r²SCAN run on Mn5Si3-type Zr5Si3 in P63/mcm finished: Bader volume averaged over Zr sites = 16.4 Å3, Bader volume averaged over Si sites = 24.1 Å3
r²SCAN run on SrB4O6F2 in P-1 finished: Bader volume averaged over Sr sites = 16.8 Å3, Bader volume averaged over B sites = 1.4 Å3, Bader volume averaged over O sites = 16.1 Å3, Bader volume averaged over F sites = 15.9 Å3
r2SCAN+rVV10 run on HgSnSe in Cmcm finished: Bader volume averaged over Hg sites = 28.9 Å3, Bader volume averaged over Sn sites = 23.1 Å3, Bader volume averaged over Se sites = 29.7 Å3
r2SCAN+U run on Bi5CoFe4O15 in P1 finished: Bader volume averaged over Bi sites = 19.1 Å3, Bader volume averaged over Co sites = 8.9 Å3, Bader volume averaged over Fe sites = 8.5 Å3, Bader volume averaged over O sites = 13.3 Å3
r²SCAN run on La4Ni3Pb4 in R3 finished: Bader volume averaged over La sites = 25.8 Å3, Bader volume averaged over Ni sites = 18.8 Å3, Bader volume averaged over Pb sites = 33.0 Å3
r²SCAN run on La2YHfN4 in P2/m finished: Bader volume averaged over La sites = 19.1 Å3, Bader volume averaged over Y sites = 12.9 Å3, Bader volume averaged over Hf sites = 11.8 Å3, Bader volume averaged over N sites = 15.0 Å3
r²SCAN run on Ca2MoN3 in C2/c finished: Bader volume averaged over Ca sites = 12.5 Å3, Bader volume averaged over Mo sites = 12.8 Å3, Bader volume averaged over N sites = 16.4 Å3
r2SCAN+rVV10 run on Na2BaPbBr6 in R3 finished: Bader volume averaged over Na sites = 9.4 Å3, Bader volume averaged over Ba sites = 29.2 Å3, Bader volume averaged over Pb sites = 26.5 Å3, Bader volume averaged over Br sites = 42.6 Å3